Calculated properties

| compound | space group | system | method | E$_{vac}$ − E$_F$ [eV] | lab value |
|---|---|---|---|---|---|
| (10$\bar{1}$0)-oriented Pd$_2$Y$_3$ surface | R$\bar{3}$, no. 148 | - | r2SCAN+rVV10 | 3.38 | - |
| ScRh4In3 | I4/mmm | (114) surface | r²SCAN | 4.45 | - |
| MnRu3 | P63/mmc | (10-10) surface | r²SCAN | 4.61 | - |
| (001)-oriented N$_4$Nd$_4$Sm surface | C2/m, no. 12 | - | r²SCAN | 2.55 | - |
| (203)-oriented HgSSc$_3$ surface | Pnma, no. 62 | - | r2SCAN+rVV10 | 3.53 | - |
| (105)-oriented Ac$_2$Ca$_5$ surface | I4/mmm, no. 139 | - | r²SCAN | 2.86 | - |
| (101)-oriented Nb$_3$Nd$_2$Si$_4$ surface | Pnma, no. 62 | - | r²SCAN | 3.20 | - |
| (105)-oriented NbTa$_6$W$_3$ surface | P4/mmm, no. 123 | - | r²SCAN | 4.83 | - |
| (110)-oriented CrFe$_2$Ge surface | Fm$\bar{3}$m, no. 225 | - | r²SCAN | 4.54 | - |
| (102)-oriented NbNi$_3$ surface | Pmmn, no. 59 | spin polarization neglected | r2SCAN+rVV10 | 4.76 | - |
| Ta2Ni3Ge | P63/mmc | (10-12) surface | r²SCAN | 4.04 | - |
| PrNiGe | Pnma | (101) surface, no spin | r²SCAN | 2.49 | - |
| (001)-oriented C54-Si$_2$Ti surface | - | - | r²SCAN | 3.60 | Si2Ti (Fddd): work function = 3.95 eV |
| (001)-oriented IPtSb surface | P4$_2$/mmc, no. 131 | - | r2SCAN+rVV10 | 5.32 | - |
| (110)-oriented Hf surface | Fm$\bar{3}$m, no. 225 | - | r²SCAN | 3.26 | Hf (P63/mmc): work function = 3.9 eV (commercially pure, 0.2-3% Zr) |
| (221)-oriented Al$_2$IrLi surface | Fm$\bar{3}$m, no. 225 | - | r²SCAN | 3.88 | - |
| (010)-oriented Si$_4$W$_3$Zr$_2$ surface | Pnma, no. 62 | - | r²SCAN | 4.46 | - |
| (112)-oriented PRuTa surface | Pnma, no. 62 | - | r²SCAN | 4.46 | - |
| (001)-oriented In$_2$IrSr surface | Cmcm, no. 63 | - | r²SCAN | 3.81 | - |
| (10$\bar{1}$2)-oriented Ge$_4$Zr$_5$ surface | P6$_3$/mcm, no. 193 | - | r²SCAN | 3.53 | - |
| Ti4TaGe3 | P-31m | (0001) surface | r²SCAN | 3.24 | - |
| hcp Ni | P63/mmc | (20-21) surface | r²SCAN | 4.75 | Ni (Fm-3m): work function = 5.01 eV (outgassed surface, photoelectric threshold) |
| RuIr3 | I4/mmm | (213) surface | r²SCAN | 5.00 | - |
| Nb3Mo | Pm-3n | (210) surface | r²SCAN | 4.00 | - |
| CaNi4B | P6/mmm | (11-22) surface, no spin | GGA-PBEsol | 3.86 | - |
| Sc4AgAlSi4 | P4/m | (210) surface | r²SCAN | 4.35 | - |
| (201)-oriented NiRu surface | P4/mmm, no. 123 | spin polarization neglected | r²SCAN | 4.85 | - |
| W3Re | Fm-3m | (221) surface | GGA-PBEsol | 4.41 | - |
| (100)-oriented BaGa$_3$Os surface | Pm$\bar{3}$m, no. 221 | - | GGA-PBEsol | 2.89 | - |
| Mo6Fe7 | R-3m | (20-25) surface | r²SCAN | 4.42 | - |
| NbW4 | R-3m | (12-35) surface | r²SCAN | 4.13 | - |
| (001)-oriented FeB-type SiTi surface | Pnma, no. 62 | - | r²SCAN | 3.95 | - |